* (101) α-cristobalite SiO2 bearing 4.9 OCH3 groups per nm², etch step (*O)3Si(OCH3) + HCl(g) → (*O)3SiCl + CH3OH(g) (HCl replacing OCH3), 1.63 nm² surface cell: r²SCAN+rVV10 E_HOMO of the reacted slab (E_vac = 0, any gas product removed) -6.86 eV, position of the slab's lowest empty electronic level after the step and loss of any gaseous product (vacuum level set to zero) -0.64 eV, outward surface dipole change per cell from before to after the step, with any gas-phase product removed -0.18 e Å